Crystal	Space group	Theory	Remark	Result
Cd₃F₂Br₄	#139	PET-MAD-S 1.6 (machine-learned potential)	-	elastic stiffness constant C44 1.81 GPa; isotropic Poisson ratio (VRH) 0.372
VGaC₂	#186	PET-MAD-S 1.6 (machine-learned potential)	-	elastic stiffness constant C44 49.80 GPa; isotropic Poisson ratio (VRH) 0.327; isotropic aggregate V_P 7.054 km/s; transverse elastic wave velocity in the polycrystal 3.577 km/s; Debye characteristic temperature from elastic data 520.9 K
Sn₃GeS₇Se	#156	PET-OMAD-S+D3(BJ) (machine-learned potential)	-	elastic stiffness constant C44 15.76 GPa; highest Γ-point phonon frequency of the simulation cell 363.6 cm⁻¹; Sn₄S₇Se–Ge₄S₇Se mixing energy (P3m1 endmembers as reference) 23.26 meV atom⁻¹
Ga₅As₄Sb	#160	PET-MAD-S 1.6+D3(BJ) (machine-learned potential)	-	elastic stiffness constant C44 34.59 GPa
Ti2ZrCN2	P3m1	PET-OMat-S (machine-learned potential)	-	elastic stiffness constant C44 166.6 GPa; isotropic Poisson ratio (VRH) 0.241; isotropic aggregate V_P 8.823 km/s; transverse elastic wave velocity in the polycrystal 5.156 km/s; Debye characteristic temperature from elastic data 772.1 K
Co₃Ti₃GeSi₂	#189	PET-OMat-S (machine-learned potential)	-	elastic stiffness constant C44 110.5 GPa; isotropic Poisson ratio (VRH) 0.283; isotropic aggregate V_P 6.776 km/s; transverse elastic wave velocity in the polycrystal 3.727 km/s; Debye characteristic temperature from elastic data 522.2 K
CsTlClI	P4mm	PET-OMat-S+D3(BJ) (machine-learned potential)	-	elastic stiffness constant C44 0.37 GPa; isotropic Poisson ratio (VRH) 0.366
MnSnGe	P4/nmm	SevenNet-0 (machine-learned potential)	not the ground state	elastic stiffness constant C44 8.58 GPa; isotropic Poisson ratio (VRH) 0.377; isotropic aggregate V_P 3.468 km/s; transverse elastic wave velocity in the polycrystal 1.540 km/s; Debye characteristic temperature from elastic data 198.7 K